DFT results

Task: estimate the RPBE result for diffusion of the pair of substitutional Ge and a vacancy on Al sites along the Σ5 (310)[001] symmetric tilt grain boundary in CsCl-type IrAl (remark: not checked against measurements).
Answer: energy of the defect at the boundary minus that of the same defect in bulk IrAl -0.52 eV